Mg2YNbO6 (space group Cc) by PBE0 → calculated lowest direct bandgap 5.818 eV